Si–Cl bond-breaking reaction in water between H$_3$PO$_4$ and the Si(SiH$_3$)$_3$–Cl cluster model of halogen-etched Si, extra explicit waters: 3, etchant: 1 M, mechanism: associative by r2SCAN-D4/SMD//B3LYP-D4 (remark: this method missed its lab check; no saddle was found, so a constrained structure stands in for it) -> Gibbs free energy of TS2 (Si–Cl bond cleavage) relative to the separated reactants at 25 °C 48.6 kJ/mol
HF attack on a SiH$_2$(GeH$_3$)-GeH$_3$ cluster representing SiGe with Si–Ge bond rupture in aqueous medium, extra explicit waters: 6, etchant: 1 M, mechanism: associative by ωB97M-V/SMD//B3LYP-D4 (remark: this method missed its lab check; no saddle was found, so a constrained structure stands in for it) -> Gibbs free energy of TS2 (Si–Ge bond cleavage) relative to the separated reactants at 25 °C 87.2 kJ/mol